DFT results

1. Ga4N2PAs (Cm), neutral As interstitial, 32-atom cell: HSEsol electronic density of states near the Fermi level (within about 0.4 eV) 0.133 states/eV per atom
2. Ti₂CuH₂ (I4/mmm, tetragonal), substitutional Ni impurity at the Cu site, sublattice concentration 1/5: r2SCAN+rVV10 electronic density of states near the Fermi level (within about 0.4 eV) 0.710 states/eV per atom
3. Ta₂Nb₄As₃P₃ (Imm2, orthorhombic): r2SCAN electronic density of states near the Fermi level (within about 0.4 eV) 0.211 states/eV per atom
4. CsRu₂As₂ (I4/mmm, tetragonal), neutral O at an interstitial site, 25-site supercell: HSEsol electronic density of states near the Fermi level (within about 0.4 eV) 0.465 states/eV per atom
5. Rb₂VBr₆ (Fm3̄m, cubic), neutral He at an interstitial site, 36-site supercell: HLE17 electronic density of states near the Fermi level (within about 0.4 eV) 0.414 states/eV per atom, spin polarisation near the Fermi level 76.88 %, total magnetization of the cell 4 μB, largest on-site spin moment 1.498 μB
6. Sc₄CNO₂ (I4/mmm, tetragonal), neutral Sc monovacancy (next to 2 C, 2 N and 2 O), 40-site supercell: LDA electronic density of states near the Fermi level (within about 0.4 eV) 0.182 states/eV per atom
7. Pd₅SnGe (P4/mmm, tetragonal), neutral antisite Pd on the Sn sublattice, 28-site supercell: r2SCAN+rVV10 electronic density of states near the Fermi level (within about 0.4 eV) 0.373 states/eV per atom
8. copper chromite (Fd3̄m, cubic), substitutional Ni impurity at the Cr site, dopant: Ni, 12.5%: r2SCAN+rVV10 (remark: doubtful) electronic density of states near the Fermi level (within about 0.4 eV) 0.439 states/eV per atom, spin polarisation near the Fermi level 99.66 %, total magnetization of the cell 18 μB, largest on-site spin moment 2.425 μB
9. Sc₄TeSe (P2₁/m, monoclinic), substitutional Bi impurity at the Sc site (11-fold site), sublattice concentration 1/16: LDA electronic density of states near the Fermi level (within about 0.4 eV) 0.967 states/eV per atom
10. Mg₄Au₂Zn (R3̄m, rhombohedral), neutral antisite Au on the Mg sublattice (11-fold site), 28-site supercell: optB86b-vdW electronic density of states near the Fermi level (within about 0.4 eV) 0.317 states/eV per atom
11. Ti₃Nb₂VN₆ (Pmm2, orthorhombic), substitutional Bi impurity at the Nb site (site 1 of 2), sublattice concentration 1/8: PBEsol electronic density of states near the Fermi level (within about 0.4 eV) 0.462 states/eV per atom
12. TiNbO₄ (Cm, monoclinic), neutral O monovacancy (site 8 of 9), 36-site supercell: HSE06 (remark: doubtful: the run may have ended in a false, metastable or unconverged electronic or spin state) electronic density of states near the Fermi level (within about 0.4 eV) 0.182 states/eV per atom